First-principles data

Task: estimate the r²SCAN result for CoNi (#12).
Answer: mass per unit volume 9.204 g/cm^3, average distance from each atom to its closest neighbor 2.438 angstrom, cell parameter a 9.107 angstrom, lattice parameter b 2.440 angstrom, lattice parameter c 4.336 angstrom and cell angle beta (conventional cell) 118.2 °

Q: What does r²SCAN give for Ta$_2$Nb$_3$Pd (#65)?
A: The mass per unit volume is 11.85 g/cm^3, the average distance from each atom to its closest neighbor is 2.792 angstrom, the cell parameter a is 4.662 angstrom, the lattice parameter b is 13.51 angstrom, the lattice parameter c is 3.324 angstrom and the mean distance between the palladium site and the 14 closest atoms is 3.015 angstrom.

Q: What does r²SCAN give for rock salt cadmium oxide (-1.5% uniaxial strain along [001])?
A: The mass per unit volume is 8.221 g/cm^3, the average distance from each atom to its closest neighbor is 2.318 angstrom, the shortest Cd–neighbor distance in the first coordination shell is 2.318 angstrom, the maximum first-shell bond length around cadmium is 2.366 angstrom and the average Poisson strain is 0.535 %.
In experiments on unstrained CdO (cubic, Fm-3m), the density is 8150 kg/m³ (298 K).

Task: estimate the r²SCAN result for Ta5Ni (P4/mmm).
Answer: mass per unit volume 15.85 g/cm^3, average distance from each atom to its closest neighbor 2.778 angstrom, cell parameter a 3.259 angstrom, lattice parameter c 9.503 angstrom and mean distance between the nickel site and the 8 closest atoms 2.725 angstrom